According to GGA-PBEsol, Hg2Cd3SSe4 (Imm2, No. 44) has a Hill-averaged shear modulus GH of 15.31 GPa, a VRH Young's modulus of 41.93 GPa, a Poisson's ratio νH in the Hill approximation of 0.369, a polycrystalline longitudinal elastic wave velocity vl of 3.363 km/s, a transverse elastic wave velocity in the polycrystal of 1.533 km/s and an elastic Debye temperature θD of 170.1 K.
At the GGA-PBEsol level, AuCuGa2Te3Se (Cm, No. 8) shows a Hill-averaged shear modulus GH of 21.56 GPa, a VRH Young's modulus of 57.49 GPa, a max. Γ phonon freq. (computed cell) of 224.1 cm^-1, a mixing enthalpy with respect to I-42m AuCuGa2Te4 and I-42m AuCuGa2Se4 of 8.670 meV atom⁻¹, a Poisson's ratio νH in the Hill approximation of 0.333 and a polycrystalline longitudinal elastic wave velocity vl of 3.592 km/s.